Q: What does DFT (r2SCAN) give for Sr3PtCu (P2_1/m, no. 11)?
A: The E_form is -0.40 eV/atom.